DFT results

We ran r²SCAN+SOC on Hf₃Ti₃Ge₂Si(10-10) in P-62m (18.1 Å slab) and found that its computed energy gap is 0.00 eV.
When an oxygen substitutional on sulfur in 1T-NbS₂ (sublattice concentration 1/18) is calculated with MN15-L, the electronic DOS in a window of about ±0.4 eV centered on the Fermi energy is 0.456 states/eV per atom.
When a germanium substitutional on boron (site 1 of 2) in beta-ZnB₄O₇ (sublattice concentration 1/16) is calculated with MACE-MPA-0 (machine-learned potential), the energy of substitution is 3.54 eV.
We ran DFT (r2SCAN) on WMoCrC₃(11-20) in P3m1 (7.1 Å slab) and found that its mean NN distance is 2.032 angstrom, its separation of the film's two opposite outermost atomic planes is 5.629 angstrom and its shortest nearest-neighbor distance is 1.888 angstrom.
We ran DFT (r2SCAN) on a chlorine substitutional on oxygen (site 1 of 4) in SrSnO₃ in C222₁ (sublattice concentration 1/24) and found that its energy of substitution is 3.68 eV.
When Cr substituting for W in TaWV2C4 in P2/m (1 in 4) is calculated with DFT-PBEsol (remark: doubtful), the total magnetic moment per cell is 0.963 μ_B.
When TiVMoCo in P4mm is calculated with DFT (r2SCAN), the electronic DOS in a window of about ±0.4 eV centered on the Fermi energy is 0.922 states/eV per atom.
When AgPd₃Zn₂Si₄ in C2 is calculated with HSE12, the computed energy gap is 0.00 eV.
When Ta substituting for Zr in HfZr2B6 in P6/mmm (1 in 12) is calculated with TM, the electronic DOS in a window of about ±0.4 eV centered on the Fermi energy is 0.119 states/eV per atom.
When a neutral antimony-on-indium antisite in MnAu₇In₂Sb₂ in I4/mmm (relative to the pure elements, supercell of 24 atoms) is calculated with DFT-PBEsol (remark: not the ground state), the E_f is 0.27 eV.
When the (010) surface of ScTiGe4 in Amm2 (7.5 Å film) is calculated with hybrid DFT (HSE06), the vacuum work function is 4.27 eV.
We ran vdW-DF on a neutral copper vacancy (4-fold site) in CaCu₂P₂ in P4/nmm (30-atom supercell) and found that its electronic DOS in a window of about ±0.4 eV centered on the Fermi energy is 0.346 states/eV per atom.
We ran DFT (r2SCAN) on MoPt₂(001) in Immm (12.4 Å slab) and found that its vacuum work function is 5.51 eV.
When a neutral xenon interstitial in Sc₂ZrO in Cmmm (36-atom supercell) is calculated with HISS, the electronic DOS in a window of about ±0.4 eV centered on the Fermi energy is 0.479 states/eV per atom.
We ran BLYP on AlSnS₂(11-20) in R-3m (8.6 Å slab) and found that its computed energy gap is 0.00 eV.
When As substituting for Sn in Pb3SnO6 in R-3 (1 in 4) is calculated with PET-OMAD-S (machine-learned potential), the energy of substitution is 1.50 eV.